First-principles data

- Ba2Au2SnP (P-6m2): r2SCAN meta-GGA C11 103 GPa, C12 59.3 GPa, C13 28.0 GPa, C33 71.2 GPa, C44 25.3 GPa
- Al<sub>4</sub>AuGe<sub>2</sub>Sc (R-3m): r2SCAN meta-GGA C11 173 GPa, C12 71.4 GPa, C13 47.2 GPa, C33 162 GPa, C44 52.3 GPa, C14 10.0 GPa
- CdCsNaS<sub>2</sub> (I-4m2): r2SCAN+rVV10 C11 57.5 GPa, C12 15.4 GPa, C13 15.3 GPa, C33 37.0 GPa, C44 11.1 GPa, C66 19.9 GPa
- AgAu<sub>2</sub>MgSr (I-4m2): r2SCAN meta-GGA C11 73.4 GPa, C12 55.5 GPa, C13 57.2 GPa, C33 108 GPa, C44 22.2 GPa, C66 26.5 GPa
- Se<sub>2</sub>Te (P2): r2SCAN+rVV10 C11 74.6 GPa, C12 21.9 GPa, C13 22.8 GPa, C22 25.3 GPa, C23 8.7 GPa, C33 25.4 GPa
- AgAu<sub>2</sub>BaZn<sub>2</sub> (P-3m1): r2SCAN meta-GGA C11 114 GPa, C12 65.7 GPa, C13 41.1 GPa, C33 86.6 GPa, C44 23.2 GPa, C14 -1.3 GPa
- GaNi<sub>2</sub>Tb<sub>6</sub> (Immm): r2SCAN meta-GGA C44 26.5 GPa, C55 20.8 GPa, C66 22.0 GPa
- Ba<sub>2</sub>GeInPd<sub>6</sub> (C2/m): r2SCAN meta-GGA C44 28.6 GPa, C55 23.2 GPa, C66 31.5 GPa, C15 -7.3 GPa, C25 -15.2 GPa, C35 -9.0 GPa
- Bi<sub>2</sub>Ti<sub>8</sub>V (C2/m): r2SCAN meta-GGA C44 51.8 GPa, C55 37.6 GPa, C66 49.2 GPa, C15 2.7 GPa, C25 7.9 GPa, C35 1.5 GPa
- CaSnO<sub>3</sub> (calcium tin oxide) (Imma): r2SCAN meta-GGA C44 72.1 GPa, C55 78.9 GPa, C66 66.4 GPa
- HgSO<sub>4</sub> (mercuric sulfate) (Pmn2<sub>1</sub>): r2SCAN meta-GGA C44 23.1 GPa, C55 15.2 GPa, C66 15.3 GPa
- Mn<sub>2</sub>O<sub>7</sub>Si<sub>2</sub> (C2/m): r2SCAN+U (remark: elastically unstable) C11 135 GPa, C12 73.5 GPa, C13 89.7 GPa, C22 321 GPa, C23 157 GPa, C33 279 GPa
- As<sub>2</sub>O<sub>8</sub>SrV (C2/m): r2SCAN+U C11 98.2 GPa, C12 48.9 GPa, C13 26.4 GPa, C22 200 GPa, C23 49.1 GPa, C33 104 GPa
- Pd<sub>3</sub>Zr (Pm-3m): r2SCAN meta-GGA C11 269 GPa, C12 146 GPa, C44 99.0 GPa
- X1-yttrium monosilicate: r2SCAN meta-GGA C11 236 GPa, C12 119 GPa, C13 84.8 GPa, C22 231 GPa, C23 123 GPa, C33 244 GPa
- Ce<sub>2</sub>N<sub>2</sub>Se (P-3m1): r2SCAN meta-GGA C11 185 GPa, C12 85.8 GPa, C13 71.8 GPa, C33 187 GPa, C44 69.5 GPa, C14 -6.8 GPa
- BiO<sub>6</sub>Pt<sub>3</sub> (Cmmm): r2SCAN meta-GGA C11 335 GPa, C12 176 GPa, C13 162 GPa, C22 310 GPa, C23 169 GPa, C33 235 GPa
- CdSe<sub>2</sub>Zn (Pmn2<sub>1</sub>): r2SCAN+rVV10 C44 17.6 GPa, C55 16.7 GPa, C66 19.1 GPa
- CoDyGa (Pnma): r2SCAN meta-GGA C44 46.8 GPa, C55 51.9 GPa, C66 51.6 GPa
- Cu<sub>2</sub>Fe<sub>2</sub>O<sub>5</sub>Se<sub>2</sub>Sr<sub>3</sub> (I4/mmm): r2SCAN meta-GGA C11 175 GPa, C12 98.9 GPa, C13 63.7 GPa, C33 119 GPa, C44 48.0 GPa, C66 75.1 GPa
- O<sub>12</sub>Pr<sub>5</sub>Ru<sub>2</sub> (C2/m): r2SCAN meta-GGA C46 5.8 GPa
- Fe<sub>2</sub>N (diiron nitride) (P-1): r2SCAN meta-GGA C44 73.4 GPa, C55 90.3 GPa, C66 80.4 GPa, C14 -0.7 GPa, C15 -1.7 GPa, C16 -7.9 GPa
- CGe<sub>6</sub>Nb<sub>10</sub> (P-31m): r2SCAN meta-GGA C11 362 GPa, C12 139 GPa, C13 109 GPa, C33 339 GPa, C44 102 GPa, C15 11.6 GPa
- SbSnTi (Fddd): r2SCAN meta-GGA C11 166 GPa, C12 64.5 GPa, C13 46.9 GPa, C22 142 GPa, C23 50.8 GPa, C33 185 GPa